Simulation summary

Task: estimate the HSE06 result for Mg2K2Si2O7 (10-10) (space group P-31m) (13.2 Å thin film).
Answer: ionization energy 4.96 eV

Task: estimate the r2SCAN+SOC result for vanadium replacing Ta (3-fold site) in AlTa3C2 (space group P63/mmc) (1/24 substitution).
Answer: density of states within about 0.4 eV of the Fermi level 0.200 states/eV per atom